Simulation summary

Calculations on sphalerite-type cadmium telluride with r²SCAN yield a direction-averaged lattice contribution to the thermal conductivity at 300 K of 6.629 W/m·K and an orientation-averaged phonon thermal conductivity at 300 K for isotopically pure material of 6.781 W/m·K. As measured, it has a thermal conductivity of 5.85 W/(m K) (sphalerite, 300 K).
With r2SCAN+SOC, we obtain for Ga4AlPN3Sb (Cm, #8) (remark: doubtful: it includes the strain energy of another functional's geometry) a heat of formation of -0.29 eV/atom.